Calculations on As₄N₆O (Pnnm) with HSE06 (remark: doubtful) yield a hole eff. mass (directional harmonic avg.) of 2.288 m_e.
With r2SCAN, we obtain for SrVMnP₂ (I4̄m2) (remark: doubtful; without LO-TO splitting) an ω_max(Γ) of 351 cm⁻¹.
With HSE06, we obtain for FeCoSi (Pnma) (-1.2% biaxial strain in the (010) plane) an electronic density of states near the Fermi level (within about 0.4 eV) of 0.332 states/eV per atom, a DOS spin polarization near E_F of -37.25 % and a highest spin magnetic moment among all atomic sites of 2.801 μB.
Calculations on Xe (Fm-3m) (started as R-3m) with LDA (remark: doubtful: it includes the strain energy of another functional's geometry) yield a ΔE vs. FCC of 0.08 meV per atom.